Simulation summary

Calculations on a (11-20) slab of Zr3TiAs4 (P3m1) (thickness t = 3.7 Å) with LDA (remark: doubtful: it includes the strain energy of another functional's geometry) yield an E_surf of 1.31 J/m2. With rev-vdW-DF2, we obtain for the (11-20) surface of Ta3W2Mo (P3m1) (4.6 Å film) (remark: doubtful: it includes the strain energy of another functional's geometry) an E_surf of 3.11 J/m2. Calculations on a (110) slab of TiCoNiCu (P4mm) (thickness t = 6.3 Å) with PET-OMat-S (machine-learned potential) yield an E_surf of 1.90 J/m2. Calculations on a (001) slab of TaW3Mo8 (Immm) (thickness t = 14.2 Å) with MS-B86bl (remark: doubtful: it includes the strain energy of another functional's geometry) yield an E_surf of 3.56 J/m2. With optB88-vdW, we obtain for a (10-10) slab of FeCo8Ni3 (P-31m) (thickness t = 3.7 Å) (remark: doubtful: it includes the strain energy of another functional's geometry) an E_surf of 2.98 J/m2. With PBEsol, we obtain for a (11-20) slab of TaWMo4Al2 (R-3m) (thickness t = 6.6 Å) an E_surf of 2.52 J/m2. Calculations on a (11-20) slab of Ba2PtAl2 (R-3m) (thickness t = 4.3 Å) with PBEsol yield an E_surf of 0.70 J/m2. With PET-OMat-S (machine-learned potential), we obtain for a (010) slab of HfCoSi3 (Cmmm) (thickness t = 10.2 Å) an E_surf of 1.76 J/m2. Calculations on a (001) slab of Ca3Zn2Si4 (C2/m) (thickness t = 16.2 Å) with LDA (remark: doubtful: it includes the strain energy of another functional's geometry) yield an E_surf of 1.27 J/m2. Calculations on a (010) slab of V3WRu2 (Cmmm) (thickness t = 12.7 Å) with HSE06 (remark: doubtful: it includes the strain energy of another functional's geometry) yield an E_surf of 3.17 J/m2. With r²SCAN+SOC, we obtain for the (100) surface of SrPd2Au4 (I4/mmm) (7.0 Å film) (remark: doubtful: it includes the strain energy of another functional's geometry) an E_surf of 1.06 J/m2. With HSE12s, we obtain for a (11-20) slab of CaYPd4Al2 (P-6m2) (thickness t = 4.3 Å) (remark: doubtful: it includes the strain energy of another functional's geometry) an E_surf of 1.18 J/m2. Calculations on a (110) slab of Cs2NaScH6 (Fm-3m) (thickness t = 12.5 Å) with WC yield an E_surf of 0.33 J/m2. Calculations on the (010) surface of V3Se4 (C2/m) (8.3 Å film) with HSE06 (remark: not the ground state; doubtful: it includes the strain energy of another functional's geometry) yield an E_surf of 0.36 J/m2. Calculations on a (110) slab of L21 MnPd2Sn (thickness t = 8.9 Å) with HSE06 (remark: doubtful: it includes the strain energy of another functional's geometry) yield an E_surf of 1.06 J/m2. With PET-OMat-S (machine-learned potential), we obtain for the (010) surface of Al2AsSb (R-3m) (7.6 Å film) an E_surf of 0.53 J/m2.